formula  symmetry  theory  result
YScAl4N6  #8  DFT (PBE)  mean distance from Sc to its 6 nearest neighbours 2.191 Å; mean distance from Al to its 6 nearest neighbours 2.140 Å
La4ScIn3O12  #2  DFT (PBEsol)  mean distance from Sc to its 6 nearest neighbours 2.108 Å
LuSc2TaO7  #20  DFT (PBEsol)  mean distance from Sc to its 6 nearest neighbours 2.165 Å
ScGaO3  #12  DFT (PBEsol)  mean distance from Sc to its 6 nearest neighbours 2.114 Å